DFT results

TeSe5 [C2] by vdW-DF-cx (remark: doubtful: it relaxed to a cell whose proportions differ from the given one's by over 8%) → cell volume per atom 26.6 A^3/atom
Mg6SiGe2 (001) [Immm], thickness t = 20.2 Å by PBEsol → electron affinity χ 3.75 eV
Mg-Ir-Al compound MgIrAl2 [Fm-3m], Cu_Mg, 1 of 8 replaced by PBE → electronic density of states near the Fermi level (within about 0.4 eV) 0.275 states/eV per atom
MoSeTe [P63mc], free-standing 2D crystal, number of layers: 1 by r2SCAN → calculated band gap 1.38 eV